Simulation summary

Task: estimate the MACE-MPA-0 (machine-learned potential) result for monoclinic PbTiSrBaO6 (Cm, monoclinic).
Answer: average volume per atom 14.2 Å3/atom

Q: What does PBEsol give for Sn at the Bi position (SnBi) in trigonal Bi2Mg2Sr (P-3m1, trigonal) (25% Sn)?
A: The a-axis length is 4.753 Å, the length of lattice vector c is 7.951 Å, the average bond length at the dopant site (4 nearest neighbors) is 2.912 Å and the relative change in volume per atom is -0.828 %.

Task: estimate the MACE-MPA-0 (machine-learned potential) result for a neutral Cu interstitial defect (Cu_{i}) in wurtzite magnesium telluride (P6_3mc, hexagonal) (under -0.75% of biaxial strain in the (0001) plane, 36-atom cell, Mg-rich).
Answer: E_form 1.62 eV

Q: What does PBEsol give for As substituting for Se in FeSe (P63/mmc) (6.25% As)?
A: The a-axis length is 3.705 Å, the length of lattice vector c is 4.869 Å, the average bond length at the dopant site (6 nearest neighbors) is 2.447 Å and the relative change in volume per atom is -1.048 %.

Task: estimate the WC result for the (001) facet of galena (lead sulfide) (15.0 Å film).
Answer: valence band maximum below the vacuum level 4.33 eV
In the lab, PbS (Fm-3m) shows an ionisation energy of 5 eV (photoemission threshold).

Q: What does PBEsol give for neutral antisite Sb on the As sublattice (SbAs) in cubic Al4Sb3As (P-43m, cubic) (32-atom cell)?
A: The average outward breathing displacement of the defect's nearest neighbours is 0.155 Å and the largest atomic shift in the host crystal is 0.155 Å.

Q: What does AM05 give for Ti4PdPt3SnSi3 (R3m)?
A: The hole conductivity effective mass (directional harmonic mean) is 0.766 m_e.

Q: What does PBE give for the (001) surface of Mo3Ge2Si4 (C2/m) (6.2 Å film)?
A: The E_vac − EF is 4.52 eV.

Q: What does PBEsol give for the orthorhombic PtRu(100) surface (Pmn2_1, orthorhombic) (4.1 Å film)?
A: The N(E) within ~0.2 eV of EF is 1.771 states/eV per atom.

Task: estimate the PBEsol result for rhombohedral Al2GaIn2As5 (R3m, rhombohedral).
Answer: average volume per atom 24.9 Å3/atom

Task: estimate the PBE result for the monoclinic Ni2BaAs2(001) surface (C2/m, monoclinic) (11.9 Å film).
Answer: N(E) within ~0.2 eV of EF 0.683 states/eV per atom

Q: What does r²SCAN give for the orthorhombic IrTiSi2(010) surface (Pmc2_1, orthorhombic) (9.3 Å film)?
A: The N(E) within ~0.2 eV of EF is 0.620 states/eV per atom.

Task: estimate the PBE result for the (110) surface of MnCoPd2 (Pmmm) (8.9 Å film).
Answer: surface energy σ 1.46 J/m²

Q: What does PBE+D3(BJ) give for TiVSe2Te2 (Pm)?
A: The average interlayer spacing is 6.202 Å.

Task: estimate the PBEsol result for tetragonal NbHfO4 (P-4m2, tetragonal) (remark: doubtful).
Answer: N(E) within ~0.4 eV of EF 0.516 states/eV per atom

Task: estimate the PBEsol result for the B2 nickel monoaluminide(110) surface (Pm-3m, cubic) (10.1 Å film).
Answer: surface energy σ 1.81 J/m²